| Compound | Symmetry | System | Method | Remark | Work function [eV] | experimental value |
|---|---|---|---|---|---|---|
| (10-10) Zr3CN2 surface | P-3m1, #164 | 11.3 Å slab | optB88-vdW | - | 3.81 | - |
| hcp Au | P63/mmc | (0001) surface, 17.1 Å film | DFT-PBE | - | 5.19 | Au (phase not stated): work function = 5.1 eV (clean surface in vacuum) |
| (001) orthorhombic MoB surface | - | 10.7 Å slab | r2SCAN+rVV10 | - | 4.35 | - |
| (001) AgAs2 surface | Pnnm, #58 | 9.1 Å slab | DFT-PBE | - | 4.23 | - |
| (100) Nb4CN2 surface | I-4m2, #119 | 6.6 Å slab | DFT-PBE | - | 3.02 | - |
| (0001) Mn3Ir surface | P63/mmc, #194 | 4.0 Å slab | DFT-r2SCAN | doubtful | 5.10 | - |
| W3GeSi5 | Fmm2 | (010) surface, 20.7 Å film | DFT-PBE | - | 4.33 | - |
| (010) HfZrTiN3 surface | Imm2, #44 | 8.9 Å slab | DFT-PBEsol | - | 2.41 | - |